## tin hafnium rhenium sulfide (SnHfReS6) in P3m1
rev-vdW-DF2 results
magnetization M: 0.09 μ_B/atom

## manganese cobalt silicide (Mn5Co6Si) in Immm, ε_biax = +1.5% in the (001) plane
DFT (r2SCAN) results
magnetization M: 1.75 μ_B/atom

## Co3Pt4Cu5 intermetallic in P3m1, +1.5% axial strain in the [11-20] direction
DFT-PBEsol results
magnetization M: 0.47 μ_B/atom

## TiAg intermetallic in I41/amd
PBEsol+SOC results
magnetization M: 0.68 μ_B/atom

## Co4NiCu3 intermetallic in R-3m, ε_biax = -0.5% in the (10-10) plane
DFT-PBEsol results
magnetization M: 0.85 μ_B/atom

## iron silicide (Fe2Si) in P-3m1, -0.8% axial strain in the [0001] direction
hybrid DFT (HSE06) results
magnetization M: 1.45 μ_B/atom

## RuIrCo6 intermetallic in Pmm2
BEEF-vdW results
magnetization M: 1.10 μ_B/atom

## γ-Ni2SiO4, -1% axial strain in the [111] direction
hybrid DFT (HSE06) results
magnetization M: 0.57 μ_B/atom

## Ta4Co7Ag intermetallic in R-3m
DFT-PBEsol results
magnetization M: 0.07 μ_B/atom

## manganese iron boride (MnFe3B4) in C2/c
MS-B86bl results
magnetization M: 0.91 μ_B/atom

## Hf2Pt2Co2ZnGa in P-4m2, 6 GPa
DFT (LDA) results
magnetization M: 0.00 μ_B/atom

## Ca2CrO3I in P4/nmm
r2SCAN+rVV10 results
magnetization M: 0.43 μ_B/atom

## Hf4VSSe9 in P3m1, on the lattice of Hf4ZrSSe9
sX-LDA results
magnetization M: 0.07 μ_B/atom

## MnFePd2Ni4 intermetallic in P4/mmm
optB88-vdW results
magnetization M: 1.20 μ_B/atom

## uranium nickel antimonide (UNiSb2) in P4/nmm
BEEF-vdW results
remark: not the ground state
magnetization M: 0.51 μ_B/atom

## bismuth nickel oxide (BiNiO3) in R3m
DFT-PBEsol results
magnetization M: 0.05 μ_B/atom

## BaMn2PAs in I4mm
DFT-PBEsol results
magnetization M: 0.59 μ_B/atom

## CrVTiN3 in P3m1
DFT-PBEsol results
remark: not the ground state
magnetization M: 0.36 μ_B/atom

## Nb6Fe7 intermetallic in R-3m, 2 GPa
DFT-PBEsol results
magnetization M: 0.52 μ_B/atom

## potassium cadmium chromium bromide (KCdCrBr6) in P312
HLE17 results
magnetization M: 0.33 μ_B/atom

## mercury manganese hydride (HgMnH6) in C2/m
DFT (LDA) results
magnetization M: 0.36 μ_B/atom

## Ba2CoB2O6 in R-3m, +1.2% biaxial strain in the (0001) plane
mBEEF results
magnetization M: 0.27 μ_B/atom

## corundum-type V2O3 in R-3c, 9 GPa
hybrid DFT (HSE06) results
magnetization M: 0.80 μ_B/atom

## vanadium niobium tantalum oxide (VNbTaO6) in P42nm, spins antiparallel between neighbouring (001) planes
DFT (r2SCAN) results
magnetization M: 0.00 μ_B/atom